Simulation summary

| Crystal | Space group | Case | Method | Remark | Result |
|---|---|---|---|---|---|
| HfZrO4 (hafnium zirconate) | Cmmm | interstitial Au | HSE06 | a further charge may be stable; a lower state may be missing; the carriers may be the host's own; this method missed its lab check | maximum stable charge state 5 e; minimum stable charge state -1 e |
| cubic aluminium antimonide | - | Pt replacing Al | r2SCAN+rVV10 with HSE06 band edges | - | maximum stable charge state 1 e; minimum stable charge state -2 e |
| rhombohedral Bi2Te3 | R-3m | Si on Bi's site | HSE06 | this method missed its lab check | maximum stable charge state 1 e; minimum stable charge state -1 e |
| w-indium mononitride | - | Re replacing In | HSE06 | a further charge may be stable; this method missed its lab check | maximum stable charge state 4 e; minimum stable charge state 0.00 e |
| wurtzite beryllium monoxide | P63mc | K replacing Be | r2SCAN with HSE06 band edges | a further charge may be stable; this method missed its lab check | maximum stable charge state 0.00 e; minimum stable charge state -1 e |
| greenockite (cadmium monosulfide) | - | Au replacing Cd | DD-RSH-CAM | a lower state may be missing; a further charge may be stable; this method missed its lab check | maximum stable charge state 2 e; minimum stable charge state -1 e |
| cubic MgZn7Se8 | F-43m | Bi replacing Se, ordered alloy, 16e, Zn×4 at 2.47 Å on average | r2SCAN with HSE06 band edges | a charge may not be stable; this method missed its lab check | maximum stable charge state 2 e |
| α-germanium(II) selenide | Pnma | Gd replacing Ge | DD-RSH-CAM | a further charge may be stable; this method missed its lab check | maximum stable charge state 1 e; minimum stable charge state 0.00 e |
| cubic InAl3As4 | P-43m | Sn replacing As, ordered alloy | HSE06 | not checked against measurements | maximum stable charge state 1 e; minimum stable charge state -1 e |
| Aurivillius-phase SrBi2Ta2O9 | Cmc21 | Ca on Bi's site | HSE06 | not checked against measurements | maximum stable charge state 1 e; minimum stable charge state -1 e |
| triclinic Ge4SeS3 | P-1 | interstitial Au, ordered alloy | HSE06 | a lower state may be missing; this method missed its lab check | maximum stable charge state 1 e; minimum stable charge state -1 e |
| tetragonal GaAlSb2 | P-4m2 | Cu replacing Al, ordered alloy | DD-RSH-CAM | this method missed its lab check | maximum stable charge state 0.00 e; minimum stable charge state -2 e |
| FeSi-type ruthenium monosilicide | P213 | interstitial Ar | r2SCAN with HSE06 band edges | a lower state may be missing; the carriers may be the host's own; a further charge may be stable; this method missed its lab check | maximum stable charge state 2 e; minimum stable charge state 0.00 e |
| tetragonal zirconium(IV) oxide | - | Gd replacing Zr | DD-RSH-CAM | this method missed its lab check | maximum stable charge state 1 e; minimum stable charge state -1 e |
| B1 lead monosulfide | - | interstitial H | r2SCAN+rVV10 with HSE06 band edges | this method missed its lab check | maximum stable charge state 1 e; minimum stable charge state -1 e |
| zircon-type hafnium(IV) silicate | - | Ag replacing Si | r2SCAN with HSE06 band edges | a further charge may be stable | maximum stable charge state 1 e; minimum stable charge state -3 e |
| α-diarsenic triselenide | - | Cr replacing As, 4e Wyckoff site, 3 Se neighbours, mean distance 2.42 Å | HSE06 | a further charge may be stable; a charge may not be stable; this method missed its lab check | maximum stable charge state 1 e |
| rhombohedral yttrium oxide fluoride | - | interstitial Pt | HSE06 | a further charge may be stable; a lower state may be missing; this method missed its lab check | maximum stable charge state 4 e; minimum stable charge state 0.00 e |
| rhombohedral barium metatitanate | - | Si replacing Ba | HSE06 | a charge may not be stable | maximum stable charge state 2 e; minimum stable charge state -1 e |
| LiNbO3-type lithium metatantalate | - | Ag replacing Li | HSE06 | a further charge may be stable | maximum stable charge state 4 e; minimum stable charge state 0.00 e |
| B-Ta2O5 | C2/c | Ti on Ta's site | DD-RSH-CAM | a further charge may be stable; this method missed its lab check | maximum stable charge state 1 e; minimum stable charge state -2 e |
| luzonite Ga3AlAs4 | - | Ag replacing Ga, ordered alloy | HSE06 | - | maximum stable charge state 0.00 e; minimum stable charge state -2 e |
| ZrSiO4 | I41/amd | interstitial Pt | DD-RSH-CAM | a further charge may be stable; a lower state may be missing; this method missed its lab check | maximum stable charge state 4 e |
| rutile MgF2 | P42/mnm | Rh on Mg's site | r2SCAN with HSE06 band edges | a further charge may be stable; the carriers may be the host's own; a charge may not be stable | maximum stable charge state 2 e |
| Al4Sb3As | P-43m | Ag on Al's site, an ordered alloy | HSE06 | - | maximum stable charge state 0.00 e; minimum stable charge state -2 e |
| cubic Al8SbAs7 | F-43m | Nb replacing Al, ordered alloy, 16e, As×4 at 2.48 Å on average | DD-RSH-CAM | - | maximum stable charge state 1 e; minimum stable charge state 0.00 e |
| cubic boron monophosphide | - | Sr replacing B | HSE06 | not checked against measurements | maximum stable charge state 1 e; minimum stable charge state -1 e |
| cubic strontium titanium trioxide | Pm-3m | Ce replacing Ti | HSE06 | the carriers may be the host's own; a charge may not be stable; not checked against measurements | maximum stable charge state 2 e |
| orthorhombic Si2CN4 (silicon carbodiimide nitride) | Aea2 | Ag replacing Si | r2SCAN with HSE06 band edges | - | maximum stable charge state 2 e; minimum stable charge state -3 e |
| Ge4Se3S | P-1 | interstitial O, an ordered alloy | DD-RSH-CAM | a further charge may be stable; a lower state may be missing; this method missed its lab check | maximum stable charge state 0.00 e; minimum stable charge state -2 e |
| monoclinic YAl3N4 | Cm | Ba replacing Al, atomically ordered alloy, substitution at the 2a Wyckoff site, 4 neighbouring N atoms, average site–N distance 1.96 Å | r2SCAN with HSE06 band edges | a further charge may be stable; this method missed its lab check | maximum stable charge state 0.00 e; minimum stable charge state -1 e |
| rhombohedral dibismuth triselenide | R-3m | interstitial Co | r2SCAN+rVV10 with HSE06 band edges | a lower state may be missing; a further charge may be stable; this method missed its lab check | maximum stable charge state 2 e; minimum stable charge state 0.00 e |